Simulation summary

r2SCAN run on rhombohedral CaC₆ finished: plasma energy = 6.1 eV, root mean square Fermi speed = 0.86 ×10⁶ m/s, states of both spins at Fermi level = 0.20 per eV per atom, electron phonon coupling lambda = 0.85, transport electron phonon coupling = 0.89, phonon energy below which half of the transport coupling lies = 26 meV; vs expt.: electron–phonon coupling constant 0.7 (specific heat)
PBEsol + spin-orbit coupling run on tetragonal indium monobismuthide (InBi) in P4/nmm finished: plasma energy (a) = 2.0 eV, plasma energy (c) = 1.5 eV
r2SCAN run on orthorhombic Li₄Pr₃Ge₄ in Immm finished: plasma energy = 2.7 eV, root mean square Fermi speed = 0.50 ×10⁶ m/s, states of both spins at Fermi level = 0.23 per eV per atom, electron phonon coupling lambda = 0.27, transport electron phonon coupling = 0.27, phonon energy below which half of the transport coupling lies = 15 meV
r2SCAN run on hexagonal ZrAuGa in P6̄m2 finished: plasma energy = 2.3 eV, root mean square Fermi speed = 0.30 ×10⁶ m/s, states of both spins at Fermi level = 0.39 per eV per atom, electron phonon coupling lambda = 0.32, transport electron phonon coupling = 0.29, phonon energy below which half of the transport coupling lies = 12 meV
r2SCAN run on cubic YAg in Pm3̄m finished: plasma energy = 5.1 eV, root mean square Fermi speed = 0.65 ×10⁶ m/s, coupling weighted logarithmic mean phonon energy = 9.2 meV, coupling weighted root mean square phonon energy = 12 meV, lambda times mean square phonon energy = 46 meV², phonon energy below which half of lambda lies = 8.5 meV
r2SCAN run on tetragonal YZr₄N₄ in I4/m finished: plasma energy = 4.1 eV, root mean square Fermi speed = 0.53 ×10⁶ m/s, states of both spins at Fermi level = 0.32 per eV per atom, electron phonon coupling lambda = 0.56, transport electron phonon coupling = 0.57, phonon energy below which half of the transport coupling lies = 28 meV
r2SCAN run on rhombohedral trinickel carbide (Ni₃C) in R3̄c finished: plasma energy = 3.7 eV, root mean square Fermi speed = 0.27 ×10⁶ m/s, states of both spins at Fermi level = 0.68 per eV per atom, electron phonon coupling lambda = 0.36, transport electron phonon coupling = 0.36, phonon energy below which half of the transport coupling lies = 18 meV
r2SCAN run on CsCl-type MgRh in Pm-3m finished: plasma energy = 7.2 eV, root mean square Fermi speed = 0.81 ×10⁶ m/s, coupling weighted logarithmic mean phonon energy = 15 meV, coupling weighted root mean square phonon energy = 18 meV, lambda times mean square phonon energy = 63 meV², phonon energy below which half of lambda lies = 14 meV
PBEsol run on MnRhSb in F-43m finished: plasma energy (carriers by spin, majority) = 4.1 eV, states at Fermi level (carriers by spin, majority) = 0.38 per eV per atom, electron phonon coupling lambda (carriers by spin, majority) = 0.46, transport electron phonon coupling (carriers by spin, majority) = 0.49, plasma energy (carriers by spin, minority) = 1.5 eV, states at Fermi level (carriers by spin, minority) = 0.22 per eV per atom
PBEsol + spin-orbit coupling run on Sn5Te6 in R-3m finished: plasma energy = 2.9 eV, root mean square Fermi speed = 0.49 ×10⁶ m/s, states of both spins at Fermi level = 0.42 per eV per atom, electron phonon coupling lambda = 0.49, transport electron phonon coupling = 0.52, phonon energy below which half of the transport coupling lies = 7.8 meV
r2SCAN run on tetragonal ZrCuSn₂ in P4/nmm finished: plasma energy = 4.5 eV, root mean square Fermi speed = 0.57 ×10⁶ m/s, states of both spins at Fermi level = 0.48 per eV per atom, electron phonon coupling lambda = 0.51, transport electron phonon coupling = 0.51, phonon energy below which half of the transport coupling lies = 13 meV
r2SCAN run on orthorhombic PrNiGa₂ in Cmmm finished: plasma energy = 4.4 eV, root mean square Fermi speed = 0.49 ×10⁶ m/s, coupling weighted logarithmic mean phonon energy = 12 meV, coupling weighted root mean square phonon energy = 14 meV, lambda times mean square phonon energy = 130 meV², phonon energy below which half of lambda lies = 12 meV